With EAM (force field), we obtain for CoPd2Ni3 (space group C2) (-1% uniaxial strain along [001]) an energy relative to the unstrained cell of 0.497 meV/atom and a uniaxial stress, positive in tension of -1.281 GPa.
With MACE-MPA-0 (machine-learned potential), we obtain for hexagonal close-packed iridium (+3% (11-20) biaxial strain) an energy relative to the unstrained cell of 49.45 meV/atom and a mean in-plane stress, positive in tension of 17.65 GPa.
With EAM (force field), we obtain for Fe2Pt3Ni3 (space group Pmm2) (+2.4% biaxial strain in the (001) plane) an energy relative to the unstrained cell of 10.77 meV/atom and a mean in-plane stress, positive in tension of 5.867 GPa.
With PET-OMAD-S (machine-learned potential), we obtain for Hf3NbN4 (space group R-3m) (-2% (0001) biaxial strain) an energy relative to the unstrained cell of 11.03 meV/atom and a mean in-plane stress, positive in tension of -7.906 GPa.
Calculations on GeSc2Se2Te2 (space group Imm2) (-3% (001) biaxial strain) with PET-MAD-S 1.6+D3(BJ) (machine-learned potential) yield an energy relative to the unstrained cell of 23.11 meV/atom and a mean in-plane stress, positive in tension of -4.986 GPa.
Calculations on In7AlP3Sb5 (space group P3m1) (+0.8% (0001) biaxial strain) with vdW-DF2 yield an energy relative to the unstrained cell of 1.039 meV/atom and a mean in-plane stress, positive in tension of 0.571 GPa.
Calculations on YSc3AlN5 (space group Imm2) (+2.4% biaxial strain in the (010) plane, other dimensions held) with r2SCAN yield an energy relative to the unstrained cell of 19.14 meV/atom and a mean in-plane stress, positive in tension of 10.72 GPa.
Calculations on In3GaAs2Sb2 (space group Cm) (+2.4% biaxial strain in the (010) plane) with PBEsol yield an energy relative to the unstrained cell of 9.876 meV/atom and a mean in-plane stress, positive in tension of 2.321 GPa.